Simulation summary

Crystal, Case, Method, Remark, Result
"amorphous multicomponent oxide with In, Ga and Zn cations in a mole ratio of 1:2:1", "Ga atom (bonded to 4 O; 3.65 Å from the defect) at an O vacancy (charge +2; the missing O was bonded to 1 In, 2 Ga and 1 Zn; nearest metals Ga at 2.4 Å, Zn at 2.5 Å, In at 2.5 Å, Ga at 2.8 Å and Ga at 3.6 Å)", DFT-r2SCAN, "not checked against measurements; a learned potential made the glass; without the cell's charged background, about 0.2 eV higher per unit of positive charge; with the core hole its sign may differ", "Ga 1s binding energy shift without final-state effects, relative to the Ga average in the defect-free film -0.15 eV; defect-induced initial-state shift in the Ga 1s binding energy of the same atom 0.15 eV"
gas-phase dissociative electron attachment e⁻ + InMe(NH2)2 → InMe(NH2) + NH2⁻, -, PBE0-D3(BJ)//ωB97X-D3(BJ), not checked against measurements, thermochemical reaction threshold ΔE(0 K) 2.47 eV
an adatom of Bi on free-standing monolayer GaS, -, DFT-HSE06, such values missed their lab check, (+1/0) level relative to the valence band maximum 1.30 eV; (+1/0) level's depth below the conduction band minimum 1.93 eV; vacuum-referenced (+1/0) charge transition level -5.47 eV
4H-SiC, "Li_C, 4H phase, k site of the C sublattice, net charge -1, off-center relaxation of Li to a vacancy–interstitial-type geometry, N_def = 1 x 10^20 cm^-3, no phonon scattering by free electrons or holes", PBEsol (partly with r2SCAN force constants) + T-matrix and Boltzmann transport, "the same calculation in r2SCAN missed its lab check on dopants that give free carriers; from a small supercell, whose images affect the defect strongly", average defect scattering rate of 2 THz phonons from mass contrast alone 0.0026 ns⁻¹; average defect scattering rate of 3 THz phonons from mass contrast alone 0.013 ns⁻¹; average defect scattering rate of 4 THz phonons from mass contrast alone 0.042 ns⁻¹; average defect scattering rate of 6 THz phonons from mass contrast alone 0.23 ns⁻¹; average defect scattering rate of 8 THz phonons from mass contrast alone 0.92 ns⁻¹; average defect scattering rate of 12 THz phonons from mass contrast alone 1.3 ns⁻¹